Calculated properties

Al3Sc (space group Pm-3m), free-standing 1.02 nm thick (100) film, 5 atomic layers, both faces Al-terminated, with 6 Cl atoms/nm² adsorbed in an ordered layer on the top face, 300 K, current along [010]; RPBE on rescaled r2SCAN geometries (remark: not checked against measurements); ballistic-limit G/W (chemical potential shift Δμ = -0.2 eV): 6.07 G₀/nm; ballistic-limit G/W (chemical potential shift Δμ = -0.1 eV): 5.59 G₀/nm; ballistic-limit G/W (chemical potential shift Δμ = +0.1 eV): 6.61 G₀/nm; ballistic-limit G/W (chemical potential shift Δμ = +0.2 eV): 7.04 G₀/nm